Simulation summary

We ran r2SCAN on Hf₃Co in No. 223 and found that its cell parameter a is 5.280 Å, its D_calc is 13.41 g/cm3, its mean NN distance is 2.718 Å and its average nearest-neighbor distance around Co (CN = 12) is 2.952 Å. We ran r2SCAN+D3(BJ)-ATM on VNbO₄ in No. 12 and found that its largest local spin magnetic moment μ_spin is 1.575 μ_B. We ran v2-sregTM on Cd(Si) in fluorite-type cobalt disilicide (25% Cd-doped) and found that its DOS within ~0.4 eV of EF is 0.589 states/eV per atom. We ran PET-MAD-S 1.6 (machine-learned potential) on TaNb₂Ru₃GeSi₂ in No. 38 (remark: doubtful: the cell and its end members may not have kept one structure) and found that its formation energy referenced to the P6̄2m phases of Ta₃Ru₃GeSi₂ and Nb₃Ru₃GeSi₂ is -1.169 meV per atom. When a slab model of the (0001) surface of Fe (iron) (approximately 8 Å thick) is calculated with PBEsol (remark: doubtful), the total magnetic moment per atom is 0.47 μB/atom. We ran r2SCAN on Sn(In) (site 2 of 2) in BaIrIn₂ in No. 160 (substitution level 1/16) and found that its DOS within ~0.4 eV of EF is 0.515 states/eV per atom. When Ta substituting for Ti in TiCuAl2 in Cm (1 in 9) is calculated with r2SCAN, the cell parameter a is 4.842 Å, the b is 2.799 Å, the c-axis lattice parameter is 9.022 Å, the mean dopant–neighbour distance over the 12 closest atoms is 2.788 Å and the relative change in volume per atom is 0.287 %. When the (110) face of Au₄Si in No. 121 (thickness t = 12.0 Å) is calculated with HSE06, the DOS within ~0.2 eV of EF is 0.096 states/eV per atom.